First-principles data

Li3TaSe2Te2 (space group Cmm2), +1.5% uniaxial strain along [010], other dimensions held by PBEsol => ε(0) 4.8